Computed values

At the LAK level, Ga3RuSr (space group I4mm) shows an atomic volume of 21.2 A^3/atom.

According to r2SCAN meta-GGA, CaCuO2 (space group P4/mmm) (under biaxial strain of +2% in the (100) plane) has a lattice constant c of 3.227 Å, a mass per unit volume of 4.709 g/cm³, a mean nearest-neighbor separation of 2.059 Å, a minimum first-shell distance around Cu of 1.895 Å, a maximum first-shell Cu–neighbour separation r_max of 1.955 Å and an out-of-plane strain normal to (100) of -1.124 %. Measurements on unstrained CaCuO2 (tetragonal, P4/mmm) find a = 3.85, c = 3.16 Å.